r2SCAN gives B_i migration in tantalum hemicarbide [P-3m1, No. 164] (at the highest saddle for diffusion in three dimensions, B next to 6 Ta and 1 C, host C displaced off the lattice sites) a d_min(B-Ta) of 2.17 Å, a d_min(B-C) of 2.67 Å, a distance from B to the nearest occupied ideal Ta lattice site of 2.10 Å and a B displacement from the center of the nearest C vacancy of 2.4 Å.